1. monoclinic ZrTi2PtSi4 in Pm, no. 6, biaxial ε∥ = -0.5%, (001) plane: PET-OMat-S (machine-learned potential) cell volume per atom 16 Å³ per atom
2. ordered GeAs0.5P0.5, two-dimensional (2D) nanosheet, in-plane εxx = εyy = +1.5%: SevenNet-0 (machine-learned potential) strain energy Es 2.154 meV atom⁻¹, mean in-plane 2D stress (positive = tensile) 0.661 N/m
3. tetragonal In5AlAs6 in P-4m2, no. 115: PET-MAD-S 1.6 (machine-learned potential) lowest zone-center optical phonon frequency (negative if imaginary) 40.26 1/cm
4. MgSc2HfO6 in P-3m1: mBJ (remark: doubtful) hole eff. mass (directional harmonic avg.) 3.040 mₑ